Computed values

the reaction HCOOH* → COOH* + H* on Ru(0001) precovered with 9.8 CO per nm², 1.02 nm² cell; optB88-vdW//rev-vdW-DF2 (remark: the same calculation in rev-vdW-DF2 missed its lab check on clean surfaces' barriers; any barrier to entering the layer is left out); transition-state energy referenced to the vapor-phase reactant -0.10 eV